We ran LAK on a substitutional lanthanum defect (La_Hf) in a junction of orthorhombic Hf0.5Zr0.5O2 between two W(001) slabs (2.4 Å from the electrode's outer plane at interface 1, at a site bonded to 6 O, 7.5×10¹³ per cm²) (remark: one site in one model; includes another atom's leaving its site) and found that its Bader electrons gained by the electrode from the defect is -0.11 and its Bader partial charge of La is 1.97 e.

When a vacancy on an O site in a stack of amorphous Al2O3 with TaN(001) electrodes on both sides (1.9 Å from the electrode's outer plane at interface 1, at a site bonded to 2 Al + 1 Ta, 8.0×10¹³ per cm²) is calculated with HSE (remark: one site in one model; unstable Bader basins), the Bader electrons gained by the electrode from the defect is 0.73.

When oxygen interstitial in an amorphous HfO2 capacitor stack with Pt(111) electrodes (1.7 Å from the electrode's outer plane at interface 1, 9.9×10¹³ per cm²) is calculated with r²SCAN (remark: one site in one model; the defect moves or rebonds away from this site), the Bader electrons gained by the electrode from the defect is -0.92, the shortest bond length of the O atom, to Pt is 2.06 Å and the Bader partial charge of O is -1.19 e.

When interstitial C in a stack of amorphous SiO2 between Ru(0001) electrodes with 1.1 more O per nm² (1.0 Å from the electrode's outer plane at interface 1, 10.5×10¹³ per cm²) is calculated with LAK (remark: one site in one model), the Bader electrons gained by the electrode from the defect is -0.72 and the Bader partial charge of C is -0.74 e.

When an O vacancy in a stack of monoclinic HfO2(001) between TaN(001) electrodes (6.2 Å from the electrode's outer plane at interface 2, in the monoclinic HfO2, at a site bonded to 3 Hf, 7.5×10¹³ per cm²) is calculated with LAK (remark: one site in one model; unstable Bader basins), the Bader electrons gained by the electrode from the defect is 0.00.

We ran LAK on an O vacancy in a stack of amorphous Al2O3 between W(110) electrodes (7.2 Å from the electrode's outer plane at interface 1, in the amorphous Al2O3, at a site bonded to 3 Al, 8.8×10¹³ per cm²) (remark: one site in one model; unstable Bader basins) and found that its Bader electrons gained by the electrode from the defect is -0.03.

When the O site occupied by Cl in a stack of amorphous HfO2 between two TiN(001) contacts with an extra 5.2 O per nm² (2.3 Å from the electrode's outer plane at interface 1, at a site bonded to 1 Hf + 1 Ti, 8.6×10¹³ per cm²) is calculated with LAK (remark: one site in one model), the Bader electrons gained by the electrode from the defect is 0.36 and the Bader partial charge of Cl is -0.72 e.

When Cl on O's site in a stack of amorphous HfO2 and amorphous SiO2 between TiN(001) electrodes with 1.7 more O per nm² (2.4 Å from the electrode's outer plane at interface 1 (with the amorphous HfO2), at a site bonded to 2 Hf + 1 Ti, 8.6×10¹³ per cm²) is calculated with GGA-PBEsol (remark: one site in one model), the Bader electrons gained by the electrode from the defect is 0.46 and the Bader partial charge of Cl is -0.66 e.

When Mg on Hf's site in a stack of monoclinic HfO2(001) between Ti3AlC(001) electrodes (2.9 Å from the electrode's outer plane at interface 1, at a site bonded to 6 O, 7.5×10¹³ per cm²) is calculated with r²SCAN (remark: one site in one model), the Bader electrons gained by the electrode from the defect is -0.30, the shortest bond length of the Mg atom, to O is 1.95 Å and the Bader partial charge of Mg is 1.76 e.

When V_O in an Mo(110)/a-Al2O3/Mo(110) stack with 6.2 extra O atoms per nm² (1.2 Å from the electrode's outer plane at interface 1, at a site bonded to 1 Al + 3 Mo, 8.9×10¹³ per cm²) is calculated with LAK (remark: one site in one model), the Bader electrons gained by the electrode from the defect is 1.07.

When substitutional H on the O site in the W(110)/m-HfO2(010)/W(110) metal–insulator–metal stack (1.5 Å from the electrode's outer plane at interface 1, at a site bonded to 1 Hf + 2 W, 9.4×10¹³ per cm²) is calculated with r²SCAN (remark: one site in one model; includes another atom's leaving its site), the Bader electrons gained by the electrode from the defect is 0.45, the shortest bond length of the H atom, to W is 1.85 Å and the Bader partial charge of H is -0.58 e.

When H on the O site of o-Hf0.5Zr0.5O2 sandwiched between TiN(111) electrodes having 5.6 more O per nm² (8.0 Å from the electrode's outer plane at interface 1, in the orthorhombic Hf0.5Zr0.5O2, at a site bonded to 2 Hf + 1 Zr, 6.3×10¹³ per cm²) is calculated with LAK (remark: one site in one model; the defect moves or rebonds away from this site; includes another atom's leaving its site), the Bader electrons gained by the electrode from the defect is -0.37 and the Bader partial charge of H is -0.57 e.

We ran HSE on a vacancy on an O site in a stack of amorphous ZrO2 with TiN(001) electrodes on both sides (9.4 Å from the electrode's outer plane at interface 2, in the amorphous ZrO2, at a site bonded to 4 Zr, 8.6×10¹³ per cm²) (remark: one site in one model) and found that its Bader electrons gained by the electrode from the defect is 0.41 and its shortest Zr–Zr interatomic distance across the vacancy is 3.11 Å.

When the O site occupied by Cl in a stack of amorphous SiO2 between two TaN(001) contacts with an extra 4.0 O per nm² (2.5 Å from the electrode's outer plane at interface 1, at a site bonded to 1 Si + 1 Ta, 8.0×10¹³ per cm²) is calculated with GGA-PBEsol (remark: one site in one model), the Bader electrons gained by the electrode from the defect is 0.50 and the Bader partial charge of Cl is -0.74 e.

We ran GGA-PBEsol on a vacancy on an O site in a stack of (010)-oriented monoclinic HfO2 between Mo(110) electrodes, enriched by 5.6 O atoms per square nanometre (1.7 Å from the electrode's outer plane at interface 2, at a site bonded to 2 Hf + 2 Mo, 9.4×10¹³ per cm²) (remark: one site in one model) and found that its Bader electrons gained by the electrode from the defect is 0.81.

We ran GGA-PBEsol on La on Hf's site in a stack of amorphous HfO2 between Ru(0001) electrodes (2.6 Å from the electrode's outer plane at interface 1, at a site bonded to 5 O + 3 Ru, 10.5×10¹³ per cm²) (remark: one site in one model) and found that its Bader electrons gained by the electrode from the defect is -0.32 and its Bader partial charge of La is 1.92 e.

We ran r²SCAN on interstitial O in a TaC(001)/m-HfO2(001)/TaC(001) stack (2.1 Å from the electrode's outer plane at interface 2, 7.5×10¹³ per cm²) (remark: one site in one model) and found that its Bader electrons gained by the electrode from the defect is -0.70, its shortest bond length of the O atom, to Hf is 1.94 Å and its Bader partial charge of O is -1.32 e.

We ran r²SCAN on oxygen interstitial in an amorphous Al2O3 capacitor stack with Ru(0001) electrodes (1.4 Å from the electrode's outer plane at interface 2, 10.5×10¹³ per cm²) (remark: one site in one model) and found that its Bader electrons gained by the electrode from the defect is -1.05, its shortest bond length of the O atom, to Al is 1.72 Å and its Bader partial charge of O is -1.34 e.

When an O vacancy in a stack of amorphous Ta2O5 between TiN(001) electrodes (5.1 Å from the electrode's outer plane at interface 1, in the amorphous Ta2O5, at a site bonded to 3 Ta, 8.6×10¹³ per cm²) is calculated with r²SCAN (remark: one site in one model), the Bader electrons gained by the electrode from the defect is 0.69 and the shortest Ta–Ta interatomic distance across the vacancy is 3.73 Å.

We ran LAK on Mo on Si's site in a stack of amorphous SiO2 between Mo(110) electrodes with 1.8 more O per nm² (2.4 Å from the electrode's outer plane at interface 1, at a site bonded to 4 O, 8.9×10¹³ per cm²) (remark: one site in one model; includes another atom's leaving its site) and found that its Bader electrons gained by the electrode from the defect is -0.79 and its Bader partial charge of Mo is 1.31 e.